## stannite-type CZTS, Mo_Zn center, 1 in every 5 substituted
r2SCAN+rVV10 results
substitution energy: 2.38 eV

## FeMgO₂ (P4/mmm, no. 123)
SevenNet-l3i5 (machine-learned potential) results
energy of mixing from FeO and MgO in the Fm-3m structure: 91.28 meV/atom